Simulation summary

harmonic transition-state theory on r2SCAN+rVV10//rev-vdW-DF2 run on the reaction Rh(CH2CHCHCH2)(Cp)* → Rh(Cp)* + CH2CHCHCH2* on Rh(211) precovered with 7.9 O per nm², 1.78 nm² cell (remark: the same calculation in rev-vdW-DF2 missed its lab check on clean surfaces' barriers; the surface itself rearranges; the layer rearranges into a higher form than its reference, and a lower one may exist; only an estimate, as no saddle converged; the slab's lower magnetic state isn't used; may be too fast, as any rise to the separated fragments isn't counted) finished: log10 of the forward rate constant in s⁻¹ (200 °C) = 9.2, log10 of the forward rate constant in s⁻¹ (300 °C) = 10.0, log10 of the forward rate constant in s⁻¹ (400 °C) = 10.5, log10 of the reaction probability per collision from the gas (300 °C, if the layer doesn't block it) = 0.0
harmonic transition-state theory on rev-vdW-DF2 run on the reaction C2H2* → CHC* + H* on Si/Ti-terminated C54-TiSi2(131) (axes a < b < c) (remark: this method missed its lab check on barriers) finished: log10 of the forward rate constant in s⁻¹ (200 °C) = 1.3, log10 of the forward rate constant in s⁻¹ (300 °C) = 3.4, log10 of the forward rate constant in s⁻¹ (400 °C) = 5.0, log10 of the backward rate constant in s⁻¹ (300 °C, per site at unit coverages) = 6.7, log10 of the reaction probability per collision from the gas (300 °C) = 0.0
harmonic transition-state theory on r2SCAN+rVV10//rev-vdW-DF2 run on splitting of BH₂OC(CH₃)(CHC(CH₃)(O))* on Ru(101̄1) into co-product adsorbates acetylacetonate (acac*) and BH₂*, acac: acetylacetonate (remark: the same calculation in rev-vdW-DF2 missed its lab check on barriers; a lower, chelated state may have been missed) finished: log10 of the forward rate constant in s⁻¹ (200 °C) = 4.4, log10 of the forward rate constant in s⁻¹ (300 °C) = 5.8, log10 of the forward rate constant in s⁻¹ (400 °C) = 6.9
harmonic transition-state theory on rev-vdW-DF2 run on reaction Ru(acac)2(CO)2* → Ru(CH3C(O)CC(CH3)O)(acac)(CO)2* + H* on Al-terminated RuAl(100) precovered with 22.3 Ru per nm², 1.61 nm² cell, acac: acetylacetonate (remark: this method missed its lab check on clean surfaces' barriers; the program warned about an electronic state; the search may have missed a lower arrangement of the layer; may be too fast, as any rise to the separated fragments isn't counted) finished: log10 of the forward rate constant in s⁻¹ (200 °C) = 6.4, log10 of the forward rate constant in s⁻¹ (300 °C) = 7.7, log10 of the forward rate constant in s⁻¹ (400 °C) = 8.6, log10 of the reaction probability per collision from the gas (300 °C) = 0.0